Calculated properties

* SrGdAgTe2Se (Cmcm): r2SCAN+rVV10 avg. Bader vol. (Ag) 21.3 Å^3, avg. Bader vol. (Sr) 20.3 Å^3, avg. Bader vol. (Gd) 18.1 Å^3, avg. Bader vol. (Te) 41.1 Å^3, avg. Bader vol. (Se) 30.9 Å^3
* Fe4Ni15Cu (P4/mmm): r2SCAN avg. Bader vol. (Fe) 10.1 Å^3, avg. Bader vol. (Ni) 11.0 Å^3, avg. Bader vol. (Cu) 10.6 Å^3
* Sr4SbPO (I4mm): r2SCAN+rVV10 avg. Bader vol. (Sr) 20.2 Å^3, avg. Bader vol. (Sb) 56.3 Å^3, avg. Bader vol. (P) 45.5 Å^3, avg. Bader vol. (O) 16.5 Å^3
* La2RhGa5 (Cmcm): r2SCAN avg. Bader vol. (La) 22.2 Å^3, avg. Bader vol. (Rh) 25.5 Å^3, avg. Bader vol. (Ga) 19.5 Å^3